Simulation summary

intermetallic TiAg in Pm-3m, #221, in the MgAg lattice; DFT (PBEsol); electronic DOS in a window of about ±0.2 eV centered on the Fermi energy: 0.946 states/eV per atom; Fermi-surface average of v_F: 2.787 10⁵ m/s; spin polarisation in the vicinity of the Fermi level: 3.72 %; max. atomic spin moment m_s: 0.725 μ_B
Ba2ZrTiO6 (barium zirconium titanium oxide) in P4mm, #99, -1% (110) biaxial strain; DFT (PBEsol); mean atomic volume: 13.5 Å³/atom
Pb2CrMoO8 (lead chromium molybdenum oxide) in I-4m2, #119; r2SCAN meta-GGA (remark: doubtful); E_form: -1.84 eV/atom
HfZrTiSiO8 in P2, #3, -2% (100) biaxial strain; MACE-MPA-0+D3(BJ) (machine-learned potential); mean atomic volume: 11.9 Å³/atom
VMoN2 (vanadium molybdenum nitride) in P-3m1, #164, -1.5% (0001) biaxial strain; DFT (PBEsol); unit cell dimension a: 2.738 Å; cell parameter along the c axis: 5.482 Å; density ρ: 8.160 g cm⁻³; mean nearest-neighbour distance: 2.066 Å; d_min(V–first shell): 2.040 Å; largest V–ligand distance in the first coordination shell: 2.040 Å
InAl3O6 in R3, on the lattice of GaAl3O6; DFT (PBEsol); mean nearest-neighbour distance: 1.855 Å; ⟨d_NN⟩ (In site, 6-fold coordination): 2.138 Å
Sn2Ge5Si5 in P3m1, #156, under uniaxial strain of +3% in the [11-20] direction; DFT (PBE); energy relative to the unstrained structure: 7.226 meV/atom; tension-positive uniaxial stress: 3.131 GPa
MgGePBi in R3m, #160, at a pressure of 8 GPa; DFT (PBE); Fermi-surface average of v_F: 9.259 10⁵ m/s
Al5P2As2Sb in R3m, #160; DFT (PBEsol); density ρ: 3.372 g cm⁻³; mean nearest-neighbour distance: 2.432 Å; unit cell dimension a: 4.021 Å; cell parameter along the c axis: 49.42 Å; ⟨d_NN⟩ (Al site, 4-fold coordination): 2.468 Å
Y6AlC2Pb in P4/mmm, #123; DFT-LDA; electronic density of states at the Fermi level N(E_F): 0.314 states/eV per atom
intermetallic RuIr in C2/m, #12; DFT (PBEsol); density ρ: 17.78 g cm⁻³; mean nearest-neighbour distance: 2.668 Å; unit cell dimension a: 8.908 Å; b: 2.682 Å; cell parameter along the c axis: 4.656 Å; β (conventional cell): 99.96 deg
Ta3WN4 (tantalum tungsten nitride) in Imm2, #44, +1% (010) biaxial strain; DFT (PBEsol); mean atomic volume: 10.7 Å³/atom
B2NP in Cm, #8, under uniaxial strain of -2.4% in the [001] direction; PBE+D3(BJ); unit cell dimension a: 5.739 Å; b: 2.749 Å; cell parameter along the c axis: 4.836 Å; density ρ: 2.932 g cm⁻³; mean nearest-neighbour distance: 1.605 Å; d_min(N–first shell): 1.507 Å
intermetallic Mg2TlIn in F-43m, #216; PET-OMat-S (machine-learned potential); C11: 25.23 GPa; C12: 31.15 GPa; C44: 9.09 GPa
SnGe2Si3N8 in C2/m, #12, under uniaxial strain of +3.6% in the [100] direction; DFT-LDA; mean atomic volume: 9.8 Å³/atom
SrBaZr2O6 (strontium barium zirconium oxide) in I-42m, #121; rigid-ion Morse (force field) (remark: without LO-TO splitting); highest phonon wavenumber at q = 0 (without LO–TO splitting): 943 cm-1